- O interstitial in amorphous In-Ga-Zn-O (In:Ga:Zn = 1:3:2), where the defect of charge 0 is a peroxide species, each O coordinated to Ga and Zn, the first at 1.92 and 2.12 Å, the second at 1.89 and 2.00 Å, respectively: HSE06 (relaxed in HSE06) (remark: a learned potential made the glass; not checked against measurements, and a related check on crystals missed; one site in one model; includes a lasting rearrangement of the glass) trap depth Ec − Et (-1/-2) 1.56 eV, trap level Et − Ev (0/-2) 1.71 eV, trap level Et − Ev (-1/-2) 1.29 eV
- Cl_O defect in a-In-Ga-Zn-O with a cation ratio of In:Ga:Zn = 4:2:3, on a threefold-coordinated O site with In neighbors at 2.10, 2.11 and 2.18 Å in the pristine host: r2SCAN (remark: a learned potential made the glass; not checked against measurements; one site in one model; may include the glass's own relaxation; includes a lasting rearrangement of the glass; in a larger cell the conduction band may take its electrons) trap depth Ec − Et (+1/-1) -1.11 eV
- interstitial H in amorphous In2O3 (in cells of 150 atoms), S4 (150-atom structural model): r2SCAN (remark: a learned potential made the glass; not checked against measurements; the RPA puts such levels lower in energy) conduction band minimum minus the (+1/-1) transition level from the lowest formation energy over sites in each charge state (only the hydride included for -1) -1.62 eV
- an O vacancy in amorphous InGaZnO4 of low density (5.24 g/cm³), 168-atom sample no. 3: DD-PBE0 (remark: a learned potential made the glass; not checked against measurements; corrected for the glass's own relaxation) energy of the conduction band minimum relative to the (+2/0) transition level, between each charge state's most favourable site 0.42 eV
- O_i defect in amorphous In-Ga oxide, cation ratio In:Ga = 3:1, site whose relaxed q = 0 state is a peroxy group, bonds in Å: first O to Ga 2.07, In 2.25 and In 2.61, second O to In 2.05 and 2.19: HSE06 (relaxed in HSE06) (remark: a learned potential made the glass; not checked against measurements, and a related check on crystals missed; the RPA puts such levels lower in energy; one site in one model; includes a lasting rearrangement of the glass) trap depth Ec − Et (0/-2) 0.60 eV
- rutile GeO2 (space group P42/mnm), Si on O's site: r2SCAN with HSE06 band edges (remark: an unsure finite-size correction; the host's gap may be too narrow; the carriers probably lie mostly on the host's atoms) trap depth Ec − Et (+4/+2) 1.26 eV
- nitrogen substituting for oxygen in amorphous indium gallium oxide with In:Ga = 1:5, on a threefold-coordinated O site with Ga neighbors at 1.84, 1.91 and 1.95 Å in the pristine host: HSE06 (remark: a learned potential made the glass; not checked against measurements, and a related check on crystals missed; the RPA puts such levels lower in energy; one site in one model) trap depth Ec − Et (+1/-1) 1.33 eV
- interstitial H in amorphous In-Si-Zn oxide (In:Si:Zn = 3:1:2), 145-atom sample no. 2: HSE06 (relaxed in HSE06) (remark: a learned potential made the glass; not checked against measurements; the RPA puts such levels lower in energy) conduction band minimum minus the (+1/-1) transition level from the lowest formation energy over sites in each charge state (only the hydride included for -1) -0.68 eV, energy of the conduction band minimum relative to the (+1/-1) transition level, between each charge state's most favourable site -0.52 eV
- ζ-Nb₂O₅, Liᵢ center: HSE06 (remark: a lower state may be missing; a less sure level; may be too deep; the host's gap is unsure; this method missed its lab check) donor ionization energy (+1/0) 0.06 eV
- H interstitial in amorphous In-Ga-Sn-O (In:Ga:Sn = 4:1:1), S3 (155-atom structural model): DD-PBE0 (remark: a learned potential made the glass; not checked against measurements) conduction band minimum minus the (+1/-1) transition level from the lowest formation energy over sites in each charge state (only the hydride included for -1) -1.05 eV, energy of the conduction band minimum relative to the (+1/-1) transition level, between each charge state's most favourable site -0.36 eV
- O interstitial in amorphous In-Ga-Zn-O (In:Ga:Zn = 5:1:3), where the defect of charge 0 is a peroxide species, first O coordinated to Zn at 1.97 Å and In at 2.35 Å, second to In at 2.11 and 2.16 Å: r2SCAN (remark: a learned potential made the glass; not checked against measurements, and a related check on crystals missed; a single hole may be bound too weakly; one site in one model) trap depth Ec − Et (-1/-2) 0.57 eV, trap level Et − Ev (-1/-2) 0.39 eV
- O interstitial in amorphous In-Ga-Zn-O (In:Ga:Zn = 3:2:1), site hosting a peroxide (O–O) dimer at q = 0, O neighbours In at 2.11, 2.34, 2.56 Å and O neighbours In at 2.17, 2.26, 2.31 Å: HSE06 (relaxed in HSE06) (remark: a learned potential made the glass; not checked against measurements, and a related check on crystals missed; one site in one model; a lower form exists; includes a lasting rearrangement of the glass) trap depth Ec − Et (-1/-2) 1.22 eV, trap level Et − Ev (0/-2) 1.61 eV, trap level Et − Ev (-1/-2) 1.37 eV
- self-trapped holes (a peroxide at charge +2) in amorphous Ga-Zn oxide (Ga:Zn = 1:1), within a few Å of a VBM O site, initial bond lengths: O–Ga 1.85 Å, O–Zn 1.92 and 2.04 Å: r2SCAN (remark: a learned potential made the glass; not checked against measurements, and a related check on crystals missed; a single hole may be bound too weakly; one site in one model; a lower form of another sort isn't counted; the holes would rather be in the valence band) donor ionization energy (+1/0) 1.98 eV, trap level Et − Ev (+1/0) -0.08 eV
- O_i defect in amorphous Ga-Zn oxide, cation ratio Ga:Zn = 2:1, site stable as a peroxide ion at charge 0, where one O sits 1.96 Å from Ga and 2.02 Å from Zn and the other 1.98 Å from Zn and 1.98 Å from Ga: DD-PBE0 (remark: a learned potential made the glass; not checked against measurements, and a related check on crystals missed; a single hole may be bound too weakly; one site in one model; includes a lasting rearrangement of the glass) trap depth Ec − Et (0/-1) 1.64 eV, trap depth Ec − Et (-1/-2) 2.80 eV, acceptor ionization energy (0/-1) 2.85 eV, trap level Et − Ev (-1/-2) 1.69 eV
- ordered Hf₀.₅Zr₀.₅O₂ (space group Cmmm), Wᵢ center: HSE06 (remark: a lower state may be missing; spin-orbit coupling matters here, and is left out; less sure for a partly filled d or f shell; the carriers may be the host's own; a charge may not be stable; the host's gap may be too narrow; this method missed its lab check) trap depth Ec − Et (-2/-4) 0.34 eV
- O interstitial in amorphous In-Ga-Zn-O (In:Ga:Zn = 3:1:2), site whose relaxed q = 0 state is a peroxy group, bonds in Å: first O to Zn 1.99, In 2.29 and In 2.36, second O to In 2.15 and 2.48: r2SCAN (remark: a learned potential made the glass; not checked against measurements, and a related check on crystals missed; a single hole may be bound too weakly; one site in one model) trap depth Ec − Et (0/-1) 0.62 eV, trap depth Ec − Et (-1/-2) 0.66 eV, acceptor ionization energy (0/-1) 0.52 eV, trap level Et − Ev (-1/-2) 0.49 eV